DFT results

Within r²SCAN, Ce3 N6 Nd2 Pr1 (space group C2/m) is found to have a product of resistivity and electron mean free path along the least favourable axis of 39.7 ×10⁻¹⁶ Ω m².

Ag5 As1 O4 Se1 (space group P4/nmm) was studied in r²SCAN, where its per-atom electron population of the occupied Ag(4d) states equals 9.8, its centroid of the occupied Ag 4d PDOS (E_VBM = 0) equals -3.16 eV, its per-atom electron population of the occupied As(4s) states equals 0.5, its centroid of the occupied As 4s PDOS (E_VBM = 0) equals -9.60 eV, its per-atom electron population of the occupied As(4p) states equals 1.2 and its centroid of the occupied As 4p PDOS (E_VBM = 0) equals -6.14 eV.